Simulation summary

orthorhombic Ti₄Mn₄Al intermetallic (space group Pmma) was studied in PBEsol, where its net moment equals 0.32 μB/atom.

TiW2CoB3 (space group Cmcm) was studied in r2SCAN, where its net moment equals 0.00 μB/atom.

orthorhombic CaCO₃ (space group C222₁) was studied in r2SCAN, where its net moment equals 0.00 μB/atom.

monoclinic zinc scandium oxide (Zn₂Sc₂O₅) (space group P2₁) was studied in r2SCAN, where its net moment equals 0.00 μB/atom.

MnAuNbS4 (space group P3m1) was studied in HSE06+D3 (remark: the magnetic order is undecided), where its net moment equals 0.00 μB/atom.

monoclinic lead oxide (Pb₅O₄) (space group C2/m) was studied in r²SCAN+rVV10, where its net moment equals 0.00 μB/atom.

Within r2SCAN, tetragonal Sc₂ZrAl intermetallic (space group P4/mmm) (remark: the magnetic order is undecided) is found to have a net moment of 0.00 μB/atom.

Within r2SCAN, orthorhombic manganese palladium arsenide (MnPdAs) (space group Pnma) is found to have a net moment of 1.34 μB/atom.

Within r²SCAN+rVV10, K2TiO2Te (space group Cmcm) is found to have a net moment of 0.00 μB/atom.

monoclinic copper zirconium molybdenum nitride (CuZr₂MoN₄) (space group C2) was studied in r2SCAN, where its net moment equals 0.00 μB/atom.

Within r2SCAN, tetragonal cobalt tin germanide (CoSnGe) (space group P4/nmm) is found to have a net moment of 0.00 μB/atom.

Within PBEsol, tetragonal vanadium tungsten carbide (V₃W₂C₃) (space group I4/mmm) is found to have a net moment of 0.00 μB/atom.